First-principles data

| Crystal | Space group | System | Theory | Remark | Result |
|---|---|---|---|---|---|
| SiH2Cl2(ads) → SiH2Cl(ads) + Cl(ads) on Si-terminated CoSi2(111) | - | - | harmonic transition-state theory on rev-vdW-DF2 | this method missed its lab check on barriers | log10(kf/s⁻¹) at 200 °C 3.9; log10(kf/s⁻¹) at 300 °C 5.3; log10(kf/s⁻¹) at 400 °C 6.3; 300 °C reverse rate constant per site at unit coverages, log10(k/s⁻¹) -0.5; log10 of the probability of reaction per surface impingement from the gas at 300 °C -7.7 |
| orthorhombic antipolar ZrO2 (space group No. 61, Pbca) containing gadolinium on 6.25% of its cation sites and charge-balancing oxygen vacancies on 1.56% of its O sites | - | on a (001) polar-phase template at +1% epitaxial strain, in its own energetically favored orientation, one Zr30Gd2O63 quasirandom configuration | r2SCAN meta-GGA | not checked against measurements | energy referenced to the polar Pca21 film -6.7 meV per formula unit |
| [Cu(C3H2O4)(H2O)3]⁰(aq) | - | square pyramidal, doublet, ligand bound by 2 carboxyl O; ligand, in any protonation state: malonate | ωB97M-V/SMD//B3LYP-D4 with no outer waters | - | IAO partial charge of Cu 1.43 e; intrinsic atomic orbital charge on the malonate ligand -1.65 e; IAO charge per coordinated H2O (avg.) 0.07 e; highest IAO charge on any H atom 0.441 e; spin density condensed to the copper atom 0.75 |
| bond cleavage in Ta(NH3)Br2* yielding Ta(NH2)Br2* + H* on ε-TaN(10-11) terminated by N atoms | - | - | harmonic transition-state theory on optB88-vdW//rev-vdW-DF2 | the same calculation in rev-vdW-DF2 missed its lab check on barriers | log10(kf/s⁻¹) at 200 °C 3.7; log10(kf/s⁻¹) at 300 °C 5.1; log10(kf/s⁻¹) at 400 °C 6.0; 300 °C reverse rate constant per site at unit coverages, log10(k/s⁻¹) -6.8 |
| Mg-doped wurtzite ZnO with Mg on 50% of cation sites | - | single-domain (0001) epitaxial film, -3% biaxial strain, alloy modeled by one Zn24Mg24O48 SQS | DFT-LDA | the same calculation in r2SCAN+rVV10 missed its lab check | d33,f (clamped film, out-of-plane) 4.20 pm/V |
| (2×2)-O/Ru(0001) (0.25 ML, hcp hollow) | - | surface Ru atom (bonded to O and 9 Ru, and to 2 C of the adsorbate; 0.9 Å below the adsorbate-free surface's top heavy atom) beside intact adsorbed CoCp(CO)2, θ = 0.99 nm⁻² | r2SCAN on r2SCAN+rVV10 geometries | - | net Bader charge of the ruthenium atom in the ground state 0.40 e; net Bader charge of the core-ionized ruthenium atom, core-hole charge included 0.06 e |
| titanium phosphide (TiP) | P63/mmc, No. 194 | relaxed using the r2SCAN functional | HSE06 + Boltzmann transport with a constant mean free path | not checked against measurements | Δρ⊥/ρ0 (orbital, averaged over three axes, Bλ = 100 T·nm) 2.4 %; Δρ⊥/ρ0 (orbital, averaged over three axes, Bλ = 1000 T·nm) 58 %; longitudinal orbital magnetoresistance Δρ/ρ at Bℓ = 100 T nm, averaged over three axes 1.3 %; longitudinal orbital magnetoresistance Δρ/ρ at Bℓ = 1000 T nm, averaged over three axes 21 % |
| amorphous InGaZnO4 (a-InGaZnO4) | - | Zn atom (neighbours O at 1.95, 1.99, 2.04 and 2.09 Å; nearest metal Ga at 2.78 Å; 2.13 Å from the defect) at an O vacancy (charge +2; the missing O was bonded to 1 Ga and 3 Zn; nearest metals Zn at 2.1 Å, Zn at 2.6 Å, Zn at 2.7 Å, Ga at 2.9 Å and In at 3.5 Å) | r2SCAN ΔSCF | not checked against measurements; a learned potential made the glass; without the cell's charged background, about 0.2 eV higher per unit of positive charge | zinc 2p core-level binding energy minus its mean value in the film without defects 0.59 eV |
| free-standing (201) slab of antipolar orthorhombic (Pbca) Hf0.5Zr0.5O2 with 3 cation layers | - | indexed with a = 10.0 Å, b = 5.2 Å, c = 5.1 Å, alternating Hf/Zr layers, no adsorbates | LDA on r2SCAN+rVV10 geometries | not checked against measurements; the film left that phase as it relaxed, and what it became depends on the search | slab energy in excess of the bulk crystal divided by the total area of both surfaces 1.616 J/m2; energy with respect to the bulk monoclinic (P21/c) phase 1281.8 meV per cation; absolute vacuum-level difference between the two surfaces 0.03 eV |
| α-alumina | R-3c, No. 167 | O self-interstitial neighboring the O self-interstitial, charge -1, spin 1/2, about C1 symmetry, nucleus: Al with 7 O at 1.89 to 2.17 Å, 1.91 Å from the atom with the most spin | PBEsol on HSE06 geometries | this charge is never the stable one; the isotropic part lacks core polarization | ²⁷Al isotropic hyperfine coupling constant -26.6 MHz; ²⁷Al anisotropic hyperfine constant b (A∥ = a + 2b) 0.75 MHz |
| zinc-blende GaAs | F-43m | O on As's site, charge 0, spin 1/2, about C3v symmetry, nucleus: As with 4 Ga at 2.45 to 2.46 Å, 10.08 Å from the atom with the most spin, mean of 3 alike | r2SCAN on HSE06 geometries | this charge is never the stable one; the isotropic part lacks core polarization; in a test radical the isotropic part was over 25% off the all-electron value | ⁷⁵As isotropic hyperfine coupling constant a_iso 10.4 MHz; axial hyperfine interaction parameter b for ⁷⁵As (where A∥ = a + 2b) -0.28 MHz |
| aqueous [Ru(C4H3O6)(H2O)3] | - | octahedral, doublet, ligand bound by 1 alcohol O and 2 carboxyl O, protonated at alcohol O; ligand, in any protonation state: L-tartrate | ωB97M-V/SMD//B3LYP-D4 with 12 explicit outer waters | - | Σq_IAO(outer H2O) 0.10 e |
| polar Pca2₁ ZrO2 containing Sc on 6.25% of cation sites together with compensating O-site vacancies on 1.56% of O sites | - | on a (001) polar-phase template at 0% epitaxial strain, in its own energetically favored orientation, one Zr30Sc2O63 quasirandom configuration | r2SCAN+rVV10 | not checked against measurements | smallest pseudocubic lattice constant 5.060 Å; length of the middle pseudocubic axis 5.094 Å; largest pseudocubic lattice parameter 5.260 Å |
| Bi_Ta in a-TaN | - | mean value over the sites sampled | RPBE on r2SCAN geometries | not checked against measurements; a learned potential made the glass; some hops differ from the host atom's; only 2 sites gave a value; sites were chosen for an easy hop of the host's atom | defect-pair binding energy with a neighbouring V_Ta (positive: attractive, negative: repulsive) 2.10 eV |
| gas-phase reaction SiFBr3⁻ → SiFBr2 + Br⁻ | - | - | ωB97M-V//ωB97X-D3(BJ) | not checked against measurements | energy of dissociation at 0 K 1.75 eV |
| gaseous GaMeF | - | name: fluoro(methyl)gallium | ωB97M-V without VV10//ωB97X-D3(BJ) | not checked against measurements | static isotropic electronic polarizability α_iso 7.16 Å³ |
| gas-phase reaction Ru(chd)(CO)3 → Ru(CO)3 + chd | - | chd: 1,3-cyclohexadiene | a collision-limit estimate on r2SCAN-D4//PBE0-D3(BJ) | not checked against measurements | log10 k∞ (s⁻¹), upper bound, 200 °C -9.1; log10 k∞ (s⁻¹), upper bound, 300 °C -3.9; log10 k∞ (s⁻¹), upper bound, 400 °C -0.2 |
| the gas-phase ion-pair formation e⁻ + SiMe2I2 → SiMeI2⁺ + CH3⁻ + e⁻ | - | - | CCSD(T)//ωB97X-D3(BJ) | not checked against measurements | 0 K thermochemical limit for the reaction 10.66 eV |
| monoclinic ZrO2(001) with a bridging hydroxyl coverage of 7.5 OH/nm² | - | reaction O-H* + O-Hf(NEtMe)3* → (O)2Hf(NEtMe)2* + HNEtMe (later ligand exchange; following O-H* + Hf(NEtMe)4 → O-Hf(NEtMe)3* + HNEtMe; the grafted Hf is bonded to two O and one OH of the surface), slab model with a 1.07 nm² lateral cell | rev-vdW-DF2//r2SCAN+rVV10 | r2SCAN+rVV10 missed its lab check on barriers | activation barrier 0.37 eV; reverse activation energy from the adsorbed products 1.25 eV; overall reaction barrier, maximum energy rise from any state to a subsequent state, including product desorption 1.17 eV |
| tetragonal P42/nmc HfO2 with In and Nb substituting 6.25% and 6.25% of the cations, respectively | - | σ = 0, single SQS configuration, Hf28In2Nb2O64 | r2SCAN+rVV10 | the tetragonal cell is distorted, and is tetragonal only on average | density ρ 10.030 g/cc; effective polar phonon wavenumber 220 cm^-1 |
| H-covered GaP(001)-2×2 | - | reaction Mg(C5H5)2(g) + H* → MgC5H5* + C5H6(g) (exchange with a surface group; the molecule's C atom bonds to the surface group's H atom, and the rest of the molecule stays on the surface) at a surface P atom, one hydrogen atom per dimer, 1.18 nm² surface cell | r2SCAN+rVV10 | not checked against measurements | adsorption energy before reaction (negative if bound) -0.73 eV; reaction energy from separated reactants to separated products 0.17 eV; reaction energy excluding product desorption (separated reactants to adsorbed products) -0.26 eV; energy required to desorb the gaseous product 0.43 eV |
| Pd5GaP | P4/mmm, No. 123 | relaxed using the r2SCAN functional | r2SCAN + Boltzmann transport with a constant relaxation time | this method missed its lab check on Hall coefficients for a constant mean free path; the lattice has imaginary phonons at 295 K in one or more functionals; the mean Hall coefficient's sign depends on the scattering that is assumed | ordinary Hall coefficient R0 at 295 K in a weak field parallel to a (negative for electron-like carriers) 3.67 ×10⁻¹⁰ m³/C; ordinary weak-field Hall coefficient at 295 K with the field along the c axis (negative for electron-like carriers) 0.649 ×10⁻¹⁰ m³/C; ordinary RH at 295 K (low-field limit, directional average, negative if electron-like) 2.66 ×10⁻¹⁰ m³/C |
| a-InGaZnO (In:Ga:Zn = 4:1:1) | - | Ga atom (bonded to 5 O at 1.87 to 2.00 Å), pristine structure from quench run 3 | r2SCAN meta-GGA | such values missed their lab check; a learned potential made the glass | ⁷¹Ga quadrupolar coupling constant C_Q 14.5 MHz; ηQ 0.77 |
| fluorinated rutile SnO2(110) (9.3 F/nm²) | - | reaction Sn(CH3)3* + F* + CH4(g) → Sn(CH3)4* + HF(g) at a top Sn atom (originally bonded to 5 O and 1 F), periodic surface cell, 1.29 nm² in area | HSE06-D3(BJ)//r2SCAN+rVV10 | not checked against measurements; a state may be metastable; sensitive to the slab's thickness; the last uptake includes an O atom's return to its site | ΔE_uptake of the ligand 2.59 eV |